| Crystal | Case | Theory | Remark | Vertical level above valence band of monoclinic HfO2 (charge 0 to -1) [eV] | Relaxation energy after the vertical transition (charge 0 to -1) [eV] | Vertical level above valence band of monoclinic HfO2 (charge -1 to 0) [eV] | Relaxation energy after the vertical transition (charge -1 to 0) [eV] | Mass-weighted displacement ΔQ between the charge states (0/-1) [amu^½ Å] |
|---|---|---|---|---|---|---|---|---|
| Nb on Hf's site near the interface of monoclinic HfO2(001) on amorphous SiO2 | 1.0 Å into the monoclinic HfO2 from interface 2, at a site bonded to 7 O | HSE | one site in one model; this method missed its lab check | 5.91 | 0.79 | 4.16 | 0.97 | 2.1 |